First-principles data

WC run on AsFeP [No. 10] (remark: doubtful: the gap is so narrow that the bands may be inverted) finished: mean electron effective mass = 1.23 m_e
DFT (LDA) run on C6H4BrNO [P21/c], at 4 GPa finished: mean electron effective mass = 3.75 m_e
DFT-PBEsol run on Li3NbS2Se2 [No. 35], +1.6% biaxial (100) strain at constant perpendicular cell length finished: mean electron effective mass = 1.75 m_e
HSE06+D3 run on C4H4O2 [No. 4] finished: mean electron effective mass = 1.77 m_e